Calculated properties

Formula	Theory	Remark	Log10 of the forward rate constant in s⁻¹ (200 °C)	Log10 of the forward rate constant in s⁻¹ (300 °C)	Log10 of the forward rate constant in s⁻¹ (400 °C)	Log10 of the backward rate constant in s⁻¹ (300 °C, per site at unit coverages)
reaction Ti(CH3C(CH3)O)* → Ti* + CH3C(CH3)O* on Si-terminated C54-TiSi2(111)	harmonic transition-state theory on r2SCAN+rVV10//rev-vdW-DF2	the same calculation in rev-vdW-DF2 missed its lab check on barriers; the barrier may be too low, as DFT didn't follow the whole path	-4.5	-1.6	0.5	6.0